Simulation summary

Crystal, Space group, System, Theory, Remark, Result
SnHfSi2O8, Pmmm, -, hybrid DFT (HSE06), -, computed lowest direct band-gap energy E_dir 3.481 eV
YLu2AlN4, "R3m, no. 160", -, optB86b-vdW, -, computed lowest direct band-gap energy E_dir 1.139 eV
EuIn2As2, "P63/mmc, no. 194", "+2% uniaxial strain along [1-100], other dimensions held", MACE-MPA-0 (machine-learned potential), -, strain energy per atom 2.737 meV per atom; tension-positive uniaxial stress 1.513 GPa
LaLuO3, "P3m1, no. 156", "+1.5% biaxial strain in the (0001) plane, other dimensions held", MACE-MPA-0 (machine-learned potential), -, strain energy per atom 6.305 meV per atom; average in-plane stress (tensile positive) 4.431 GPa
CSi5, "P3m1, no. 156", -, DFT (r2SCAN), -, stiffness matrix element C33 284.5 GPa; stiffness matrix element C44 71.04 GPa; VRH Poisson's ratio 0.225; Vickers hardness predicted by an empirical model 11.07 GPa; polycrystalline P-wave velocity 9.056 km/s; transverse acoustic velocity v_T in polycrystalline form 5.393 km/s
CaPbC2O6, "R-3, no. 148", -, DFT-PBEsol, doubtful, hole conductivity effective mass (directional harmonic mean) 2.916 m₀
NbSiC2, "P3m1, no. 156", +1% uniaxial strain along [11-20], DFT-PBEsol, -, V/N 12.1 A^3/atom
L10 MnGa, "P4/mmm, no. 123", -, DFT (r2SCAN), -, electronic density of states near the Fermi level (within about 0.2 eV) 0.475 states/eV per atom; avg. Fermi velocity v_F 5.519 10⁵ m/s; spin polarization near the Fermi level -22.73 %; largest single-site spin moment (m_max) 3.039 μ_B